DFT results

[rev-vdW-DF2] NbW3S4Se4 (P-6m2), -2% biaxial strain in the (0001) plane: average volume per atom = 18.9 A^3/atom